Simulation summary

DFT-r2SCAN predicts that a V_{In}⁰ center in garnet-type In₂Ca₃Si₃O₁₂ (In-rich chemical potentials) has a formation enthalpy of 10.16 eV.
r2SCAN+rVV10 predicts that a neutral S vacancy in CsAgNpS3 in Cmcm (site 4c at 0 0.95 0.25, S-rich) has a formation enthalpy of 2.90 eV.
DFT-r2SCAN gives a neutral Al vacancy in Al4SiO8 in C2/m (site 4i at 0.46 0 0.28, Al-rich) a formation enthalpy of 12.58 eV.
DFT-r2SCAN gives a V_{O}⁰ center in NdHO (neodymium oxyhydride) in P4/nmm (O-rich chemical potentials) a formation enthalpy of 6.70 eV.
DFT-r2SCAN gives a V_{Sc}⁰ center in La₂ScTaO₇ (lanthanum scandium tantalum oxide) in Imma (Sc-rich chemical potentials) a formation enthalpy of 13.30 eV.
DFT-r2SCAN predicts that a V_{Si}⁰ center in Zr₃Si (zirconium silicide) in P4₂/n (Si-rich chemical potentials) has a formation enthalpy of 3.98 eV.
DFT-r2SCAN predicts that a V_{As}⁰ center in Zn₂Si₂As₃P in C2 (4c site (0.25, 0.76, 0.26), under As-rich conditions) has a formation enthalpy of 3.17 eV.
DFT-r2SCAN predicts that a V_{Sn}⁰ center in Sr-Cu-Sn compound SrCu₂Sn₂ in C2/m (Sn-rich chemical potentials) has a formation enthalpy of 1.92 eV.
r2SCAN+rVV10 gives a V_{In}⁰ center in Sr₃In₂P₄ (strontium indium phosphide) in Pnnm (In-rich chemical potentials) (remark: ends as P on In's site beside a vacancy of P) a formation enthalpy of 2.95 eV.
r2SCAN+rVV10 predicts that a V_{O}⁰ center in BaSb₂O₄ in C2/m (4i site at (0.4, 0, 0.29), O-rich conditions) has a formation enthalpy of 4.18 eV.
r2SCAN+rVV10 gives a neutral Zn vacancy in CdZn4Te4S in Imm2 (site 4d at 0 0.2 0.05, Zn-rich) a formation enthalpy of 2.59 eV.
DFT-r2SCAN predicts that a neutral O vacancy in Cu2Sc2O5 in Pna21 (site 4a at 0.12 0.21 0.55, O-rich) has a formation enthalpy of 3.09 eV.
r2SCAN+rVV10 predicts that a neutral Se vacancy in Na2Se2 in P63/mmc (Se-rich) has a formation enthalpy of 0.85 eV.
DFT-r2SCAN predicts that a V_{Fe}⁰ center in Fe₂B₇ (iron boride) in Pbam (4g site at (0.11, 0.97, 0), under Fe-rich conditions) has a formation enthalpy of 1.40 eV.
DFT-r2SCAN predicts that a V_{Al}⁰ center in Sr₂Al₆O₁₁ (strontium aluminum oxide) in Pnnm (Wyck. 8h, x/a = 0.01, y/b = 0.43, z/c = 0.32, Al-rich chemical potentials) has a formation enthalpy of 12.12 eV.
DFT-r2SCAN gives a neutral O vacancy in KLiWO4·H2O in Pbca (site 8c at 0.14 0.61 0.45, O-rich) a formation enthalpy of 3.68 eV.
r2SCAN+rVV10 predicts that a neutral Sr vacancy in Sr4Te3S in P2/c (site 4g at 0.27 0.38 0.5, Sr-rich) has a formation enthalpy of 6.45 eV.
DFT-r2SCAN gives a V_{Si}⁰ center in Sc₂BaSi₃O₁₀ in P2₁/m (4f position, fractional coordinates 0.3, 0.55, 0.71, Si-rich chemical potential) a formation enthalpy of 12.69 eV.
DFT-r2SCAN gives a V_{Sr}⁰ center in SrAl₂Si₂ (strontium aluminum silicide) in P3̄m1 (Sr-rich chemical potentials) a formation enthalpy of 3.59 eV.
DFT-r2SCAN gives a V_{Ta}⁰ center in Ta₂Cr₂C₃ (tantalum chromium carbide) in C2/m (Ta-rich chemical potentials) a formation enthalpy of 4.60 eV.
DFT-r2SCAN gives a V_{Ti}⁰ center in Ti₄GeSi₃ in P2₁/m (Wyckoff position 2e at (0.37, 0.25, 0.34), Ti-rich limit) a formation enthalpy of 3.07 eV.
r2SCAN+rVV10 gives a V_{Se}⁰ center in 3R-niobium diselenide (Wyckoff 3a, (x, y, z) = (0, 0, 0.42), Se-rich chemical potentials) a formation enthalpy of 2.62 eV.
r2SCAN+U gives a V_{O}⁰ center in MgNi₄O₈ (magnesium nickel oxide) in R3̄m (6c site (0, 0, 0.23), under O-rich conditions) a formation enthalpy of 1.35 eV.
DFT-r2SCAN gives a V_{O}⁰ center in gamma-zinc phosphate (Wyckoff position 4e at (0.19, 0.58, 0.14), O-rich limit) a formation enthalpy of 4.26 eV.
DFT-r2SCAN predicts that a neutral Ni vacancy in Cr2NiB2 in Immm (Ni-rich) has a formation enthalpy of 2.04 eV.
DFT-r2SCAN predicts that a neutral O vacancy in Ba3SiO5 in I4/mcm (site 16l at 0.13 0.63 0.34, O-rich) has a formation enthalpy of 6.17 eV.
DFT-r2SCAN predicts that a neutral Ge vacancy in ZrPdGe in Pnma (Ge-rich) has a formation enthalpy of 3.24 eV.
r2SCAN+U predicts that a neutral Fe vacancy in CaFe3O(PO4)3 in P21/m (site 2a at 0 0 0, Fe-rich) has a formation enthalpy of 8.21 eV.
DFT-r2SCAN predicts that a V_{Ga}⁰ center in GaAlP₂ (gallium aluminum phosphide) in P4̄m2 (Ga-rich chemical potentials) has a formation enthalpy of 4.90 eV.
r2SCAN+U predicts that a neutral F vacancy in NiPdF6 in R-3 (F-rich) has a formation enthalpy of 2.88 eV.
DFT-r2SCAN predicts that a neutral Si vacancy in HfPtSi in Pnma (Si-rich) has a formation enthalpy of 2.68 eV.
r2SCAN+rVV10 predicts that a V_{Bi}⁰ center in Bi₂In₄S₉ (bismuth indium sulfide) in P2₁/m (Wyckoff position 2e at (0.1, 0.25, 0.1), Bi-rich limit) has a formation enthalpy of 3.01 eV.